DFT results

Crystal & Space group & Method & Mean density of states in a window of roughly ±0.2 eV centred on EF [states/eV per atom] \\
\hline
trigonal TaSn4Ge3 & P3m1, No. 156 & DFT (PBE) & 0.608 \\